{"formula": "clean Ru(0001)", "case": "reaction Hf(MeCp)2Me(OMe) → C14H19HfO* + H* (by C-H scission; Hf(MeCp)2Me(OMe) = methoxo(methyl)bis(methylcyclopentadienyl)hafnium), lateral cell area: 1.01 nm²", "xc": "RPBE//r2SCAN+rVV10", "remark": "r2SCAN+rVV10 missed its lab check on barriers; crowded by its periodic images; other bonds change too", "E_TS relative to the separated reactants [eV]": 1.51}
{"formula": "clean Cu(111)", "case": "reaction Ru(EtCp)2 → Ru(EtCp)* + EtCp* (Ru(EtCp)2 = bis(ethylcyclopentadienyl)ruthenium) at a full inhibitor layer of octylphosphonic acid (bound by OctPO3H2 → PC8H18O3* + ½ H2; 5.4 per nm²), lateral cell area: 1.48 nm²", "xc": "optB88-vdW//r2SCAN+rVV10", "remark": "not checked against measurements; a surface atom is drawn up, over an unknown barrier; from a constrained structure, not a true saddle; the inhibitors move aside, over an unknown barrier", "E_TS relative to the separated reactants [eV]": 8.32, "reaction barrier from the adsorbed state [eV]": 8.96}
{"formula": "W(110) with a (2×1) overlayer of 0.5 ML O in threefold hollow sites", "case": "reaction MoOCl4 → MoOCl3* + Cl*, lateral cell area: 1.13 nm²", "xc": "RPBE//r2SCAN+rVV10", "remark": "r2SCAN+rVV10 missed its lab check on barriers; a structure isn't fully relaxed", "E_TS relative to the separated reactants [eV]": -0.16}
{"formula": "a-Si3N4 with 4.3 NH2/nm² and 4.3 NH/nm²", "case": "reaction N-H* + HfCl4 → N-HfCl3* + HCl at a full inhibitor layer of octylphosphonic acid (bound by OctPO3H2 + NH2* → PC8H18O3* + NH3; 4.3 per nm²), lateral cell area: 1.16 nm²", "xc": "ωB97M-V//r2SCAN+rVV10", "remark": "not checked against measurements; from a constrained structure, not a true saddle; its edge-sharing tetrahedra may be unusually reactive; one patch of a glass that a learned potential made; the slab has a lower form", "E_TS relative to the separated reactants [eV]": 3.08, "reaction barrier from the adsorbed state [eV]": 3.63, "TS energy on the inhibited surface relative to that on the uninhibited surface, each at its best site [eV]": 4.41}
{"formula": "amorphous HfO2 with 6.7 OH per nm²", "case": "reaction HfCl4 → HfCl3* + Cl* at a full inhibitor layer of methanethiol (bound by MeSH + OH* → CH3S* + H2O; 3.3 per nm²), less one molecule per cell,, 1.19 nm² cell", "xc": "r2SCAN+rVV10", "remark": "not checked against measurements; one patch of a glass that a learned potential made", "E_TS relative to the separated reactants [eV]": -0.98, "TS energy on the inhibited surface relative to that on the uninhibited surface, each at its best site [eV]": 1.30, "E(adsorbed products) − E(separated reactants) [eV]": -1.61}
{"formula": "a-SiO2 (4.1 OH/nm²)", "case": "reaction O-H* + Ru(acac)2(CO)2 → O-Ru(acac)(CO)2* + Hacac (Ru(acac)2(CO)2 = bis(acetylacetonato)dicarbonylruthenium) at a full inhibitor layer of (dimethylamino)trimethylsilane (bound by SiMe3(NMe2) + H* → SiC3H9* + C2H7N; 2.8 per nm²), less one molecule per cell,, lateral cell area: 1.45 nm²", "xc": "rev-vdW-DF2//r2SCAN+rVV10", "remark": "not checked against measurements; one patch of a glass that a learned potential made; the slab has a lower form; the top may be a constrained point on the way into the layer", "E_TS relative to the separated reactants [eV]": 0.51, "TS energy on the inhibited surface relative to that on the uninhibited surface, each at its best site [eV]": 0.64}
{"formula": "TiN(111) with a full monolayer of O at the next-layer N lattice sites and 1/3 ML H bonded to O", "case": "reaction O-[C6H11]* + HfCl4 → O-HfCl3* + [C6H11]Cl at a full inhibitor layer of 3-hexyne (bound by hexyne + H* → C6H11*; 3.1 per nm²), less one molecule per cell,, lateral cell area: 1.62 nm²", "xc": "rev-vdW-DF2//r2SCAN+rVV10", "remark": "not checked against measurements; from a constrained structure, not a true saddle", "E_TS relative to the separated reactants [eV]": 3.33, "reaction barrier from the adsorbed state [eV]": 3.79}